Computed values

Task: estimate the DFT (PBEsol) result for GePb₃S₈Se₂Sn₈Te₂ in Cm, #8.
Answer: electron effective mass 0.55 m_e

Task: estimate the MS-B86bl result for the (100) surface of ZrIn3 in I4/mmm (8.4 Å film) (remark: doubtful: it includes the strain energy of another functional's geometry).
Answer: surface energy 1.17 J/m2

Q: What does DFT (r2SCAN) give for a neutral missing barium atom in Ba-Au-Sn-Bi compound Ba₂Au₃Sn₄Bi in P4̄m2, #115 (vs. pure elements, 30 atoms/cell)?
A: The formation energy is 2.45 eV.

Q: What does r²SCAN+rVV10 give for Ge₁₄Sb₂Se₁₉ in P1, #1 (near configuration)?
A: The density of states within about 0.4 eV of the Fermi level is 0.256 states/eV per atom.

Q: What does DFT (PBEsol) give for Fe2Co3Pt in P-3m1?
A: The density of states within about 0.4 eV of the Fermi level is 0.951 states/eV per atom, the spin polarisation near the Fermi level is -36.06 % and the largest spin moment on one atom is 2.697 μB.

Q: What does hybrid DFT (HSE06) give for fluorine substituting for carbon in rhombohedral CNi₃ (1 of 8 replaced) (remark: doubtful: the average over energy may be far from the value at the Fermi level itself, and can even change the other way)?
A: The density of states within about 0.4 eV of the Fermi level is 0.332 states/eV per atom.

Task: estimate the DFT (r2SCAN) result for a (100) slab of ordered K₀.₅Li₀.₅CuCl₂ in I222, #23 (film thickness 12.7 Å).
Answer: electron affinity 3.00 eV

Q: What does hybrid DFT (HSE06) give for ordered Cs₀.₅K₀.₅InI₂ in P2/m, #10?
A: The lattice constant a is 8.921 Å, the lattice constant b is 5.148 Å and the lattice constant c is 8.941 Å.